DFT results

When CaPd₁₂ in P6/mmm, No. 191 is calculated with HISS, the average DOS within approximately ±0.4 eV of the Fermi level is 0.785 states/eV per atom.
When the (311) surface plane of auricupride (AuCu₃) (4.5 Å film) is calculated with vdW-DF3-opt2, the average DOS within approximately ±0.2 eV of the Fermi level is 0.329 states/eV per atom.
We ran HSE06 on a neutral O vacancy (site 3 of 4) in Gd2ZnO4 in C2/m (28-atom cell, from the pure elements) (remark: doubtful: it includes the strain energy of another functional's geometry) and found that its E_form is 4.32 eV.
We ran PBEsol on As incorporated on the S sublattice in MgCdSTe in I2₁2₁2₁, No. 24 (1 in 8) and found that its total magnetic moment per cell is 1 μB and its maximum local spin moment is 0.329 μB.
When Sr substituting for Rb in Rb4KF5 in I4/m (1 in 12) is calculated with r²SCAN, the calculated maximum gap around the Fermi energy is 6.093 eV and the calculated energy separation between the highest filled and lowest empty states is 0.000 eV.
We ran rVV10 on In2AlGa5Te4S4 in Cm and found that its ΔH_mix relative to InGa₃Te₂S₂ (P3m1) and InAl₃Te₂S₂ (P3m1) is -13.89 meV atom⁻¹.
We ran HSE06 on the (110) surface plane of MgTi₂Nb in P4/mmm, No. 123 (4.7 Å film) and found that its workfunction is 3.87 eV.
We ran PBEsol on a (10-10) film of Be3N2 (about 7 Å thick, with Zn for the outermost Be) and found that its electron affinity (EA) is 2.71 eV.
When MgHg3ZnTe5 in R3m is calculated with r2SCAN-L (remark: doubtful: the gap is so narrow that the bands may be crossed or inverted), the calculated E_gap is 0.14 eV.
We ran HSE06+D3(BJ) on a neutral Ca-site vacancy in Ca₂HgBr₆ in C2/m, No. 12 (27-atom cell) and found that its calculated maximum gap around the Fermi energy is 1.861 eV, its calculated energy separation between the highest filled and lowest empty states is 1.325 eV, its total magnetic moment per cell is 2 μB and its maximum local spin moment is 0.423 μB.
When TaMn₂Cr₃ in Amm2, No. 38 is calculated with HSE12s, the calculated E_gap is 0.00 eV.
When LaYO₃ in C2/m, No. 12 is calculated with HISS, the calculated E_gap is 6.20 eV.
When Ta2NbB4 in P1 is calculated with r²SCAN, the average DOS within approximately ±0.4 eV of the Fermi level is 0.267 states/eV per atom and the ΔH_mix relative to Ta₃B₄ (Immm) and Nb₃B₄ (Immm) is -5.094 meV atom⁻¹.
When the (010) surface of BeZnSe2 in Pmc21 (13.2 Å film) is calculated with MACE-MPA-0 (machine-learned potential), the surface energy is 0.34 J/m2.
We ran PBEsol on the (001) surface of UMn4P2 in P42/mnm (3.6 Å film) (remark: doubtful) and found that its surface energy is 2.69 J/m2.
We ran r²SCAN on Nb substituting for V in Ba2VS4 in P21/m (1 in 4) and found that its substitutional energy is -0.16 eV.
When MgPtIn in I4mm, No. 107 is calculated with rev-vdW-DF2 (remark: doubtful: it includes the strain energy of another functional's geometry), the heat of formation is -0.52 eV per atom.
When the (001) surface plane of Ti₃MoIr in Cmcm, No. 63 (6.6 Å film) is calculated with PBEsol, the surface energy is 2.48 J/m2.
We ran r²SCAN on As substituting for S (5-fold site) in Y2S3 in Pnma (8.33% As) and found that its total magnetic moment per cell is 1 μB and its maximum local spin moment is 0.473 μB.
When Ge incorporated on the As sublattice (next to 4 Al) in GaAl₃PAs₃ in Amm2, No. 38 (1 in 18) is calculated with HSE06 (remark: doubtful: it includes the strain energy of another functional's geometry), the substitutional energy is 2.59 eV.
We ran r²SCAN on CoNi₂Zn in I4/mmm, No. 139 and found that its average DOS within approximately ±0.4 eV of the Fermi level is 0.751 states/eV per atom, its spin polarization near EF is -62.23 % and its maximum local spin moment is 1.987 μB.
We ran optB88-vdW on Ba substituting for Ca (next to 6 Au and 2 Pd) in Ca6PdAu5 in C2/m (1 in 18) (remark: doubtful: it includes the strain energy of another functional's geometry) and found that its substitutional energy is 0.62 eV.
We ran SOGGA on Cr substituting for Ag in delafossite AgInO2 in R-3m (7.69% Cr) (remark: doubtful: the moment doesn't fit the electron count, so bands are partly filled on this k-mesh) and found that its calculated energy separation between the highest filled and lowest empty states is 0.000 eV.
We ran PBEsol on a neutral Co-on-Ir antisite (site 1 of 3) in Mo₂Ir₃Co₃ in Pm, No. 6 (32-atom cell, from the pure elements) and found that its E_form is 0.51 eV.